DFT results

FO3SeY in No. 11, -1.5% uniaxial strain along [100]
functional: r2SCAN meta-GGA
remark: without LO-TO splitting
highest zone-center phonon: 867 cm⁻¹

As2Mg2PSbSi2 in No. 5
functional: DFT (PBEsol)
longitudinal speed of sound in a polycrystal: 5.165 km/s
transverse speed of sound in a polycrystal: 2.675 km/s
elastic Debye temperature: 308.9 K

zinc blende cadmium sulphide, -2% uniaxial strain along [001]
functional: HISS
computed band gap: 2.52 eV
lab value: unstrained CdS (zincblende, F-43m): band gap = 2.4 eV (300 K, direct)

Ba2FeAg in R3m, on the lattice of Ba2FeLi
functional: r2SCAN meta-GGA
magnetic moment: 0.00 μB per atom

IrAg3 in Cmmm
functional: r2SCAN meta-GGA
density of states within about 0.2 eV of the Fermi level: 0.689 states/eV per atom
mean Fermi velocity: 3.995 10⁵ m/s
Drude plasma energy (mean over directions): 5.295 eV
resistivity times mean free path, ρλ (mean over directions): 10.57 10⁻¹⁶ Ω m²

CsRbK4Te2H2 in I4/mmm
functional: HSE06 hybrid DFT
computed band gap: 3.22 eV

RhW2 in No. 227
functional: HISS
Poisson's ratio (Hill average): 0.336
longitudinal speed of sound in a polycrystal: 4.968 km/s
transverse speed of sound in a polycrystal: 2.469 km/s
elastic Debye temperature: 328.7 K

Al3N4Sc in No. 38, +1% biaxial strain in the (010) plane
functional: PET-MAD-S 1.6 (machine-learned potential)
mean lattice thermal conductivity at 300 K: 83.55 W/(m K)
mean lattice thermal conductivity at 300 K with a single isotope of each element: 83.62 W/(m K)